{"formula": "Cd6BeS7", "sg": "#146", "xc": "PET-OMAD-S+D3(BJ) (machine-learned potential)", "lowest optical phonon at the zone centre (negative if imaginary) [cm⁻¹]": 51.31}
{"formula": "Ga2NSb", "sg": "#156", "case": "at 5 GPa", "xc": "PET-OMat-S (machine-learned potential)", "lowest optical phonon at the zone centre (negative if imaginary) [cm⁻¹]": 36.35}
{"formula": "Pd2Ru3Sc6", "sg": "#71", "xc": "SevenNet-l3i5 (machine-learned potential)", "lowest optical phonon at the zone centre (negative if imaginary) [cm⁻¹]": 66.02}
{"formula": "GaPd3Ca2", "sg": "#166", "xc": "DFT (PBEsol)", "lowest optical phonon at the zone centre (negative if imaginary) [cm⁻¹]": 87.14}
{"formula": "bromoform (CHBr3)", "sg": "#173", "xc": "HSE06+D3", "lowest optical phonon at the zone centre (negative if imaginary) [cm⁻¹]": 21.44}
{"formula": "ZrNbGa4", "sg": "P6/mmm", "xc": "PET-OMat-S (machine-learned potential)", "lowest optical phonon at the zone centre (negative if imaginary) [cm⁻¹]": 62.36}
{"formula": "NiPd5Co4", "sg": "#10", "xc": "EAM (force field)", "lowest optical phonon at the zone centre (negative if imaginary) [cm⁻¹]": 58.42}
{"formula": "Cd2CaS3", "sg": "#12", "xc": "DFT (PBEsol)", "lowest optical phonon at the zone centre (negative if imaginary) [cm⁻¹]": 67.91, "mean electronic relative permittivity": 7.537, "long-wavelength refractive index (mean over directions)": 2.745}
{"formula": "SnF4", "sg": "C2/c", "case": "at 2 GPa", "xc": "rVV10", "lowest optical phonon at the zone centre (negative if imaginary) [cm⁻¹]": 109.3}
{"formula": "Ga2Nb2Fe", "sg": "#127", "xc": "PET-OMat-S (machine-learned potential)", "lowest optical phonon at the zone centre (negative if imaginary) [cm⁻¹]": -55.11}
{"formula": "C7H3F2N", "sg": "#11", "case": "at 3 GPa", "xc": "HSE06+D3(BJ)", "lowest optical phonon at the zone centre (negative if imaginary) [cm⁻¹]": 43.45}
{"formula": "CoTiZrSi2", "sg": "#119", "xc": "DFT (PBEsol)", "lowest optical phonon at the zone centre (negative if imaginary) [cm⁻¹]": 117.5}
{"formula": "InSbS2", "sg": "#160", "xc": "rVV10", "lowest optical phonon at the zone centre (negative if imaginary) [cm⁻¹]": 43.82}
{"formula": "CaSi2O5", "sg": "#63", "xc": "MACE-MPA-0+D3(BJ) (machine-learned potential)", "lowest optical phonon at the zone centre (negative if imaginary) [cm⁻¹]": -205.8}
{"formula": "Al5Ni4Ti", "sg": "#123", "xc": "SevenNet-0 (machine-learned potential)", "lowest optical phonon at the zone centre (negative if imaginary) [cm⁻¹]": 65.58}
{"formula": "Al3In2AsSb4", "sg": "#8", "xc": "PET-OMat-S+D3(BJ) (machine-learned potential)", "lowest optical phonon at the zone centre (negative if imaginary) [cm⁻¹]": 36.38}